DFT results

CdSnO3 crystallized in a perovskite lattice, stress-free Pnma crystal, a ≤ b ≤ c along the pseudocubic cell edges
functional: r2SCAN+rVV10
remark: this method missed its lab check
soft-mode wavenumber along a: 302 cm-1
soft-mode frequency (E ∥ b): 302 cm-1
ω_soft (E ∥ c): 64 cm-1
soft-mode fraction of the ionic dielectric constant along a: 0.26
soft-mode fraction of the ionic dielectric tensor component ε_ion,bb: 0.26
soft-mode dielectric strength normalised to the sum over all polar phonons (E ∥ c): 0.77

single F atom adsorbed on the fcc Cu(100) surface in each periodic cell, periodic surface cell of 102 Å²
functional: r2SCAN + Boltzmann transport
remark: this method missed its lab check
non-specularity 1 − p of electron scattering (0 if specular): 0.163
thickness-normalised excess resistivity Δρ·d for one surface of a thick film: 1.86 μΩ cm nm
diffuse scattering cross-section per defect, σ_diff: 16.0 Å²
surface-defect resistivity increase times thickness, referred to the clean surface, per 1 nm⁻² of defects: 1.82 μΩ cm nm

W in No. 229, Ge solute atom at an W lattice site, coherent TB on (112),
functional: DFT (r2SCAN)
remark: not checked against measurements
segregation energy at the site closest to the fault plane (negative = bound): -0.057 eV
segregation energy at the lowest-energy site near the fault (negative = bound): -0.451 eV

gaseous Zn2(C10H24N3O)2(Et)2 in the saturated vapor over solid Zn2(C10H24N3O)2(Et)2 (C10H24N3O has SMILES CN(C)CC([O-])(CN(C)C)CN(C)C), molecular crystal, space group P-1, 1 formula unit per primitive cell
functional: rev-vdW-DF2
remark: this method missed its lab check on differences between like compounds; melting and decomposition are ignored; this method overstates metal-organics' vapor pressures, on average over tenfold; this functional's sublimation energies depend on the pseudopotentials
molar fraction at a saturation vapour pressure of 1 Torr: 0.0012

gaseous Ga(C5Me5), name: (pentamethylcyclopentadienyl)gallium
functional: binary-encounter-Bethe (BEB) theory on Hartree-Fock orbitals with an ωB97M-V threshold
remark: not checked against measurements
electron-impact total ionization cross section (TICS) at 8 eV: 0.157 Å²
electron-impact total ionization cross section (TICS) at 10 eV: 1.69 Å²
electron-impact total ionization cross section (TICS) at 12 eV: 3.13 Å²
electron-impact total ionization cross section (TICS) at 15 eV: 5.37 Å²
electron-impact total ionization cross section (TICS) at 20 eV: 11.1 Å²
electron-impact total ionization cross section (TICS) at 30 eV: 19.3 Å²

amorphous phase of In-Ga-Zn-O with 1:2:1 cation stoichiometry, O atom (bonded to 1 In and 2 Ga; 3.47 Å from the defect) at an O vacancy (charge 0; the missing O was bonded to 1 In, 2 Ga and 1 Zn; nearest metals Ga at 1.6 Å, In at 1.7 Å, Ga at 2.1 Å, Zn at 2.5 Å and Zn at 3.6 Å)
functional: LAK on r2SCAN geometries
remark: such values missed their lab check; a learned potential made the glass
¹⁷O C_Q: 6.12 MHz

SiO2(101) (α-cristobalite, single SiOH: 4.9 nm⁻²), C atom (in C2H8NSi; bonded to 3 H and C) of the adsorbed product of the step O-SiH2(NEt2)* → O-SiH2(NHEt)* + CH2=CH2 (earlier: SiH2(NEt2)2 binds at O-H and loses NEt2 as HNEt2), coverage = 0.61/nm2
functional: PBEsol ΔSCF on r2SCAN+rVV10 geometries
remark: not checked against measurements; the product may have lower forms
core-level C 1s binding-energy shift (relative to C bonded to 3 H and C in gaseous SiH2(NEt2)2): 0.24 eV

gaseous TaCl2Br, name: bromodichlorotantalum
functional: PBE0-D3(BJ)//ωB97X-D3(BJ)
remark: the singlet is spin-contaminated, so the true gap may differ much; a ground state's spin is unsure
triplet-to-singlet electronic energy change: 0.08 eV

tetragonal O2Zr, Se on the O site
functional: DD-RSH-CAM
(2+/0) defect level above the top of the valence band: 3.33 eV
(2+/0) defect level below the bottom of the conduction band: 3.33 eV

fluorinated (111) face of bixbyite-structured In2O3 carrying 10.1 fluorine atoms per square nanometer, surface F atom (bonded to 3 In; 1.2 Å below the surface's top heavy atom; one of 4 alike)
functional: r2SCAN ΔSCF on r2SCAN+rVV10 geometries
remark: its lab check passed, but had no case like this; one of several forms of this termination
vacuum-referenced F 1s core-level binding energy calibrated against one experimental peak: 691.32 eV

a-Al2O3 slab with 7.2 surface OH per nm², reaction [C4H9O3P]H* + HfCl4 → [C4H9O3P]HfCl3* + HCl at a full inhibitor layer of butylphosphonic acid (bound by BuPO3H2 + OH* → PC4H10O3* + H2O; 5.4 per nm²), less one molecule per cell,, 10 Pa gas pressure, 1.11 nm² cell
functional: transition-state theory on rev-vdW-DF2//r2SCAN+rVV10
remark: not checked against measurements; a chelated product may be lower; one patch of a glass that a learned potential made; the reference layer relaxed to a lower form; the slab has a lower form; with estimated vibrations
log10 of the reverse rate constant in s⁻¹ at 250 °C: 11.5

zinc-blende GaP, interstitial C
functional: DFT (r2SCAN)
nearest-neighbor C-P distance (charge state +1): 1.75 Å
nearest-neighbor C-P distance (charge state -1): 1.75 Å
nearest-neighbor C-P distance (charge state -2): 1.79 Å

adsorbate-free Rh(111), Co atom (bonded to 5 C; one of 2 alike) of intact adsorbed dicobalt hexacarbonyl tert-butylacetylene, coverage = 1.01/nm2
functional: RPBE ΔSCF on r2SCAN+rVV10 geometries
remark: its lab check passed, but had no case like this; its calibration, in a metal, may not carry over; at best metastable, as a reacted form is lower; less sure for a transition metal in a compound
Co 2p3/2 binding energy (referenced to the Fermi level, calibrated to one measured line): 779.56 eV

a-InZnO (In:Zn = 1:1), O atom (bonded to 2 In and 2 Zn; 2.79 Å from the defect) at interstitial H (charge +1; as a hydroxyl; nearest metals Zn at 2.3 Å, Zn at 2.5 Å, In at 2.7 Å, Zn at 2.7 Å and In at 2.9 Å)
functional: DFT (r2SCAN)
remark: such values missed their lab check; a learned potential made the glass; includes a lasting rearrangement of the glass
¹⁷O C_Q: 2.96 MHz
asymmetry parameter of the nuclear quadrupole interaction: 0.42

dissociation of an isolated BClBr2 molecule into BClBr and Br⁻ upon capture of a free electron
functional: r2SCAN-D4//ωB97X-D3(BJ)
remark: not checked against measurements
thermochemical onset at 0 K: 0.82 eV

Nb(110) with one Nb atom 2.2 Å below the surface replaced by Si
functional: BEEF-vdW on rescaled rev-vdW-DF2 geometries
remark: the same calculation in rev-vdW-DF2 missed its lab check on pure metals
substitution energy E_sub (Si on the Nb site, elemental solid reference states): -0.71 eV
segregation energy E_seg with respect to the same type of site at a depth of 4.6 Å (negative if this site is favoured): 0.34 eV